First-principles data

LaNbSi3 in P63/mmc, (11-20) surface, 6.2 Å film | HSE06 | work function 4.54 eV
Pt3AuZn2 in P4/mmm, (110) surface, 6.0 Å film | HSE06 | work function 5.09 eV
NbMoS2Se2 in C2/m, nanosheet, 2 layers | MS1 | work function 5.88 eV
Ni2Ag2In5Bi in P3m1, (11-20) surface, 6.8 Å film | r2SCAN | work function 4.22 eV